Simulation summary

Task: estimate the r²SCAN+rVV10 result for K₂NaPaTe₄ (space group P2/m).
Answer: main component Vzz of the EFG tensor at Na 0.153 ×10²¹ V/m², EFG asymmetry (Na) 0.66, magnitude of CQ(Na) 0.385 MHz, position of the highest-frequency peak in the sodium NQR spectrum 0.206 MHz, main component Vzz of the EFG tensor at Pa -23.9 ×10²¹ V/m² and EFG asymmetry (Pa) 0.56

Task: estimate the r2SCAN result for BaAu₂P₄ (space group Fddd).
Answer: hole effective mass along the a axis 0.13 m_0 and b-axis hole mass mh,b 0.24 m_0

Task: estimate the r2SCAN result for SrRh₃Si₂ (space group Imma).
Answer: average QTAIM atomic volume of Sr 17.0 Å³, average QTAIM atomic volume of Rh 19.2 Å³ and average QTAIM atomic volume of Si 12.0 Å³

Task: estimate the r2SCAN result for Zr₃N (space group Cmme).
Answer: ρλ product along the least favorable axis 29.3 ×10⁻¹⁶ Ω m²